Computed values

Formula & Symmetry & Case & Method & Calculated bandgap [eV] \\
\hline
RaAgSF & P4/nmm & (100) surface, 4.3 Å film & DFT (r2SCAN) & 1.52 \\
orthorhombic ordered InSe0.5S0.5 & Pmn21 & (110) slab, t_film = 7.6 Å & HSE12 & 1.66 \\
PdAs2 & Pa-3 & - & DFT (r2SCAN) & 0.00 \\
monoclinic Y4RhNi & C2/c & - & hybrid DFT (HSE06) & 0.00 \\